Simulation summary

F on O's site next to F on O's site in monoclinic HfO2 (P21/c) (charge -1, spin 1/2, on the O site with 3 Hf at a mean 2.08 Å and the O site with 3 Hf at a mean 2.08 Å, about C1 symmetry, nucleus: Hf with 6 O at 2.03 to 2.34 Å, 3.08 Å from the atom with the most spin) was studied in DD-PBE0 on HSE06 geometries, where its net spin on the atom (in its Voronoi cell) equals 0.169 electrons. the protonolysis reaction IrF6(g) + HI(g) → IrF5I(g) + HF(g) was studied in ωB97M-V//ωB97X-D3(BJ), where its Eckart tunneling factor at the highest transition state (100 °C) equals 1, its Eckart tunneling factor at the highest transition state (200 °C) equals 1, its Eckart tunneling factor at the highest transition state (300 °C) equals 1 and its Eckart tunneling factor at the highest transition state (400 °C) equals 1. The band of the symmetric Mo-F stretch of F bonded to Mo (mixed with the bend of OH bonded to two Al; one mode per cell) at the reacting site after the step O-MoF5* + H2O → O-MoF4(OH)* + HF (earlier: MoF6 binds at O-H and loses F as HF) on hydroxylated α-Al2O3(0001), with 15.3 bridging OH per nm² (1.4 nm² cell) was studied in r²SCAN+rVV10 (remark: such values missed their lab check in r2SCAN+rVV10; the product may have lower forms; less sure, as it couples to atoms that were held), where its harmonic wavenumber equals 630 cm-1. a freestanding (-111)-oriented monoclinic ZrO2 (P21/c) thin film with a thickness of 5 cation layers (HF uptake: 4 per 44 Å² per face) was studied in r²SCAN+rVV10 (remark: not checked against measurements), where its effective coordination number in cation layer 1 (counted from the surface, mean of both faces) equals 6.9, its effective coordination number in cation layer 2 (counted from the surface, mean of both faces) equals 6.7 and its effective coordination number in cation layer 3 (counted from the surface, mean of both faces) equals 6.7. the 8-formula-unit BaTiO3 perovskite supercell with 1 Sn substituted for Ti (space group R3m, zero stress, pseudocubic axes with a ≤ b ≤ c) was studied in GGA-PBEsol (remark: not checked against measurements; the cell is polar, so this may be a frozen ferroelectric's response; includes local shifts around the defects), where its ionic polarization from formal charges equals 19.4 μC/cm². A substitutional antimony impurity at the boron site (Sb_B) in cubic BAs (#216) (+1 charge state with 1 unpaired e⁻) was studied in HSE (remark: from a small supercell, whose images affect the defect strongly), where its on-site force constant of Sb (softest direction) equals 17.8 eV/Å², its on-site force constant of Sb (intermediate direction) equals 18.8 eV/Å² and its on-site force constant of Sb (stiffest direction) equals 18.8 eV/Å². a single Cu adatom at a close-packed step, with Ta in every second site of its edge, of Cu(100) was studied in RPBE (remark: the same calculation in r2SCAN+rVV10 missed its lab check on metal adatoms; the added element's arrangement is assumed), where its adsorption energy at the step's foot, from the free atom (negative if bound) equals -2.922 eV. Within rev-vdW-DF2 on r²SCAN+rVV10 geometries, one H2 molecule in silicon (amorphous, hydrogenated, 10 at.% H, cell formula H12Si108) (remark: not checked against measurements; a learned potential made the glass; for the intact gas, which may also react with the glass; in some cells the gas only turns or shifts at the saddle, or the barrier is only a lower bound for its path) is found to have a barrier to permeation (highest point of the easiest path through the glass, relative to the free gas, median over 5 cells) of 1.29 eV and a barrier to diffusion (highest point of the easiest path through the glass, relative to the lowest site, median over 5 cells) of 1.14 eV. Within HSE06 on r²SCAN geometries, a Ga atom (bonded to 5 O at 1.90 to 1.99 Å) in a-GaZnO (Ga:Zn = 2:1) (undefected host, quenched structure no. 1) (remark: such values missed their lab check; a learned potential made the glass) is found to have a quadrupole coupling C_Q of ⁷¹Ga of -14.8 MHz. the gas-phase dissociative ionization e⁻ + Pd(CO) → Pd + CO⁺ + 2 e⁻ was studied in ωB97M-V//ωB97X-D3(BJ) (remark: not checked against measurements), where its thermochemical threshold energy at 0 K equals 15.73 eV. an isolated neutral S–Ni atom pair (lowest electronic state found, unrestricted calculation) was studied in scalar-relativistic r²SCAN, where its expectation value of S² (0.5 Å apart) equals 0.00, its expectation value of S² (0.6 Å apart) equals 0.13, its expectation value of S² (0.7 Å apart) equals 0.00, its expectation value of S² (0.8 Å apart) equals 0.00, its expectation value of S² (0.9 Å apart) equals 0.00 and its expectation value of S² (1 Å apart) equals 2.01. Within CCSD(T)//ωB97X-D3(BJ), gas-phase negative ion formation via e⁻ + TaCl2(OH) → TaCl(OH) + Cl⁻ (remark: not checked against measurements; a ground state's spin is unsure) is found to have a thermochemical threshold energy at 0 K of 1.36 eV.